Computed values

C49 hafnium disilicide | r2SCAN+rVV10 | D_calc: 8.08 g/cm³ | ΔE vs. competing phases: -2 meV atom⁻¹ | E_coh: 6.03 eV atom⁻¹ | N(EF): 0.20 per eV per atom [lab value: density = 8.03 g/cm³ (theoretical density)]
PdPt3 (I4/mmm) | r2SCAN meta-GGA | D_calc: 18.77 g/cm³ | ΔE vs. competing phases: -1 meV atom⁻¹ | N(EF): 1.44 per eV per atom
Zr3CuGa3 (C2/m) | r2SCAN meta-GGA | D_calc: 7.19 g/cm³ | ΔE vs. competing phases: 12 meV atom⁻¹ | E_coh: 4.83 eV atom⁻¹ | N(EF): 0.53 per eV per atom
YNi5B2 (Immm) | r2SCAN meta-GGA | D_calc: 7.61 g/cm³ | ΔE vs. competing phases: 19 meV atom⁻¹ | E_coh: 5.40 eV atom⁻¹ | N(EF): 0.49 per eV per atom
Li2BaBi2 (I4/mmm) | r2SCAN meta-GGA | D_calc: 6.47 g/cm³ | ΔE vs. competing phases: 12 meV atom⁻¹ | E_coh: 2.77 eV atom⁻¹ | N(EF): 0.13 per eV per atom
La4P3Se (Cmmm) | r2SCAN+rVV10 | D_calc: 5.44 g/cm³ | ΔE vs. competing phases: 0 meV atom⁻¹ | E_coh: 5.77 eV atom⁻¹ | N(EF): 0.25 per eV per atom
CeCo2Ge2 (I4/mmm), NM calculation | r2SCAN meta-GGA | D_calc: 8.35 g/cm³ | E_coh: 4.72 eV atom⁻¹ | N(EF): 0.99 per eV per atom
Ca2CuZn2As3 (P6_3/mmc) | r2SCAN meta-GGA | D_calc: 5.07 g/cm³ | ΔE vs. competing phases: -1 meV atom⁻¹ | E_coh: 3.31 eV atom⁻¹